DFT results

Q: What does r2SCAN give for the half-Heusler BiPdHo(100) surface (Pd-terminated, with HoBi beneath and, on the other side, HoBi-terminated, with Pd beneath)?
A: The mean E_surf is 1.11 J m⁻² and the mean tensile surface stress averaged over in-plane directions is 0.7 N/m.

Q: What does HSE06 give for the Sr_Hf-W_Hf complex in monoclinic ZrHfO4 (Pc) (ordered alloy) (remark: the host may rearrange around Sr_Hf–W_Hf(+2))?
A: The metastable double donor level (2+/+) above Ev is 1.16 eV and the metastable double donor level (2+/+) below Ec is 4.42 eV.

Task: estimate the r2SCAN with HSE06 band edges result for N_O in rhombohedral Mg3TeO6 (R-3) (18f site at (0.03, 0.19, 0.88)).
Answer: full width at half maximum of the emission band at 300 K for hole capture at charge -1 0.69 eV

Task: estimate the r2SCAN with HSE06 band edges result for Ge_i in spinel Ge3N4 (remark: further charges may be stable).
Answer: transition level (4+/2+) above Ev 1.56 eV, transition level (4+/2+) below Ec 1.88 eV, transition level (2+/0) above Ev 2.67 eV and transition level (2+/0) below Ec 0.77 eV

Q: What does r2SCAN with HSE06 band edges give for orthorhombic Mg8B5N10I (Imma)?
A: The p-type pinning level above the valence band edge is 0.98 eV and the n-type doping limit below the CBM is -0.95 eV.

Q: What does r2SCAN give for neutral v_Ga in hexagonal Ga3Ti2Zr3 (P63/mcm) (Ga-rich)?
A: The formation energy E_f is 3.28 eV.

Task: estimate the r2SCAN with HSE06 band edges result for Cl_O in rhombohedral TiZrPb2O6 (R3m) (9b position, fractional coordinates 0.17, 0.83, 0.29, optimal growth conditions for forming the defect) (remark: further charges may be stable).
Answer: formation energy in the +1 charge state with the Fermi level at the valence band maximum 0.09 eV

Task: estimate the r2SCAN result for the orthorhombic CoY2B10(010) surface (Pbam) (terminated by 2 B, with Y beneath).
Answer: vacuum work function 3.93 eV

Task: estimate the r2SCAN result for the (111) surface of MgSnF4 (P-1) (ending in SnF over F, from the bulk band edges).
Answer: E_vac − E_CBM 1.98 eV

Q: What does HSE06 give for germanium interstitial migration in 4H-SiC (P63mc) (q = 0)?
A: The migration barrier within the (0 0 1) plane is 1.98 eV.

Task: estimate the r2SCAN result for the orthorhombic BiSc4S2(001) surface (Cmcm) (terminated by half a plane of ScBi, with Sc beneath).
Answer: change in distance of the outermost Sc atoms from the slab midplane on relaxation -0.10 Å and change in distance of the outermost Bi atoms from the slab midplane on relaxation -0.13 Å

Q: What does r2SCAN give for the (11-2) surface of Lu5Ru2O12 (C2/m) (ending in O over RuO4)?
A: The surface energy is 1.08 J m⁻².

Q: What does HSE06 give for interstitial S in Ag3TaS4 (P-43m) (remark: further charges may be stable)?
A: The transition level (0/2-) above Ev is 2.53 eV and the transition level (0/2-) below Ec is 0.25 eV.

Task: estimate the r2SCAN result for dilute Zr_Pd in cubic Pd16S7 (I-43m) (remark: with a chemical potential of -0.08 eV for the replaced atom).
Answer: dissolution energy from the elemental solute -3.46 eV

Q: What does HSE06 give for Pr_Li in orthorhombic LiSi2N3 (Cmc21) (remark: further charges may be stable; 4f levels left out)?
A: The double donor level (2+/+) above Ev is 3.75 eV, the double donor level (2+/+) below Ec is 2.76 eV, the donor level (+/0) above Ev is 4.57 eV, the donor level (+/0) below Ec is 1.94 eV, the transition level (0/2-) above Ev is 5.34 eV and the transition level (0/2-) below Ec is 1.17 eV.

Q: What does r2SCAN give for the (10-12) surface of LaScCu2Si2 (P-3m1) (ending in Si over Cu)?
A: The surface energy is 1.26 J m⁻².

Task: estimate the r2SCAN result for the rhombohedral Pb2Ni3S2(10-11) surface (R-3m) (terminated by half a plane of NiPb, with S beneath).
Answer: surface energy 0.82 J m⁻²

Task: estimate the r2SCAN result for a self-trapped hole in SrSc2O4 (Pnma).
Answer: trapping energy E_trap 0.41 eV, level energy relative to the VBM (E − E_VBM) 1.40 eV and structural distortion energy ΔE_dist 0.99 eV

Q: What does r2SCAN+rVV10 give for a substitutionally disordered alloy of CdxGe1−xSe (x = 0.636) (P63mc) (remark: The cell didn't keep the structure that is given, since its atoms moved up to 2.4 Å from their sites, so its values are those of a distorted form)?
A: The cell volume per atom is 27.3 Å^3/atom.

Q: What does r2SCAN with HSE06 band edges give for P_Si in triclinic Al2Fe3Si3 (P-1) (atomic position 2i: 0.18, 0.98, 0.89)?
A: The donor level (+/0) above Ev is 0.48 eV and the donor level (+/0) below Ec is 0.52 eV.

Task: estimate the HSE06 result for In on Sn's site next to Na on Sn's site in α-SnO (P4/nmm).
Answer: metastable acceptor level (0/-) above Ev 0.16 eV, metastable acceptor level (0/-) below Ec 0.45 eV, metastable double acceptor level (-/2-) above Ev 0.04 eV and metastable double acceptor level (-/2-) below Ec 0.58 eV

Q: What does r2SCAN with HSE06 band edges give for Al on Mg's site in double perovskite Ba2MgWO6 (Fm-3m) (remark: further charges may be stable)?
A: The E_ZPL (hole capture, initial charge 0) is 3.78 eV, the structural relaxation energy after a defect of charge 0 captures a hole is 0.88 eV, the mean phonon energy ħω for hole capture at q = 0 is 78 meV, the lower limit of the Huang-Rhys parameter for hole capture at q = 0 is 11.3, the classical NMP hole-capture barrier (initial charge state 0) is 2.40 eV and the luminescence band maximum for radiative capture of a hole by the defect with charge 0 is 2.91 eV.

Q: What does r2SCAN give for neutral v_La in cubic Zn13La (Fm-3c) (La-rich)?
A: The formation energy without structural relaxation is 3.71 eV.

Task: estimate the r2SCAN result for the cubic Zn4B6O13(110) surface (I-43m) (terminated by half a plane of B, with 2 O beneath, from the bulk band edges).
Answer: E_vac − E_CBM 3.74 eV

As measured, In2O3 (Ia-3) has an electron affinity of 4.5 eV.
Task: estimate the HSE06 result for the Rh2O3(III)-type In2O3(010) surface (O-terminated, with O and O beneath, from the bulk band edges).
Answer: E_vac − E_CBM 5.37 eV

Q: What does r2SCAN+rVV10 give for the triclinic C2H6K3O8P(010) surface (P-1) (O-terminated, with K beneath)?
A: The occupied surface-state energy relative to the VBM is 0.69 eV and the scalar surface stress ½ Tr f (positive if tensile) is 0.3 N/m.

Q: What does r2SCAN give for the tetragonal AlAg2BS4(101) surface (I-4) (S-terminated, with B beneath, from the bulk band edges)?
A: The E_vac − E_CBM is 3.69 eV.

Q: What does r2SCAN give for the (111) surface of Cr3Rh (Pm-3n) (ending in half a plane of Cr over Rh)?
A: The change in distance of the outermost Cr atoms from the slab midplane on relaxation is 0.01 Å.

Q: What does HSE06 give for Li on Hg's site in stannite Cu2HgSiTe4 (I-42m)?
A: The acceptor level (0/-) above Ev is 0.02 eV and the acceptor level (0/-) below Ec is 0.82 eV.

Q: What does r2SCAN give for the (20-1) surface of Sr2ScIrO6 (C2/m) (ending in Sc over 2 O)?
A: The vacuum work function is 2.14 eV.

Task: estimate the r2SCAN result for the (001) surface of LaIrSiP (P4/nmm) (ending in P over La).
Answer: change in distance of the outermost P atoms from the slab midplane on relaxation 0.03 Å

Task: estimate the r2SCAN result for Zr2Al4C5 (R-3m).
Answer: shortest Al–C distance 1.94 Å and shortest Zr–C distance 2.36 Å